When AgAlGeTe4 (I-4) is calculated with r²SCAN+SOC (remark: The undoped crystal's own electrons and holes change the coefficient by 10 μV/K or more up to 10¹⁸ per cm³ at 600 K and up to 10¹⁹ at 900 K, and the second set's often at heavier doping and lower temperature too. Those values hang on the gap, and on giving electrons and holes the same relaxation time. r2SCAN usually makes a gap too narrow. HSE06 gives these bands a gap of 0.88 eV), the undoped Seebeck coefficient with scattering by density of states (300 K) is 305 μV/K, the undoped Seebeck coefficient with scattering by density of states (600 K) is -32 μV/K and the undoped Seebeck coefficient with scattering by density of states (900 K) is -117 μV/K.

When Ag4P2S7 (C2/c) is calculated with r²SCAN, the rms displacement at 298 K (S, a) is 0.126 Å, the rms displacement at 298 K (S, b) is 0.126 Å and the rms displacement at 298 K (S, c) is 0.128 Å.

When CuGaTeSe (I212121) is calculated with r²SCAN+SOC (remark: The undoped crystal's own electrons and holes change the coefficient by 10 μV/K or more up to 10¹⁸ per cm³ at 600 K and up to 10¹⁹ at 900 K, and the second set's often at heavier doping and lower temperature too. Those values, of which some even have their sign reversed, hang on the gap, and on giving electrons and holes the same relaxation time. r2SCAN usually makes a gap too narrow. HSE06 gives these bands a gap of 1.09 eV), the undoped Seebeck coefficient with scattering by density of states (300 K) is -779 μV/K, the undoped Seebeck coefficient with scattering by density of states (600 K) is -382 μV/K and the undoped Seebeck coefficient with scattering by density of states (900 K) is -249 μV/K.

When Rb2SiAs2 (Ibam) (at 600 K) is calculated with r²SCAN+rVV10, the median free path (heat carriers) is 8.3 nm, the median speed (heat carriers) is 2.1 km/s and the median lifetime (heat carriers) is 3.7 ps.